Calculated properties

When a V_O–N complex near the a-Al2O3/1L-WSe2 interface (d_int = 1.7 Å (in a-Al2O3, from interface #1)) is calculated with HISS (remark: one site in one model; shallow levels aren't counted), the thermodynamically stable charge state over the entire 1L-WSe2 band gap is -1 e.